Calculated properties

Task: estimate the LAK on r²SCAN geometries result for an In atom (bonded to 5 O and 1 H; to 6 O without the defect; 2.24 Å from the defect) at an O vacancy holding one H (charge +1; as H on metal; the missing O was bonded to 2 In, 1 Ga and 1 Zn; nearest metals Ga at 1.8 Å, In at 2.2 Å, In at 2.6 Å, Zn at 3.6 Å and Zn at 3.7 Å) in amorphous InGaZnO4 of low density (5.53 g/cm³) (remark: such values missed their lab check, which had only other elements; a learned potential made the glass; includes a lasting rearrangement of the glass).
Answer: indium-115 quadrupolar coupling C_Q 99 MHz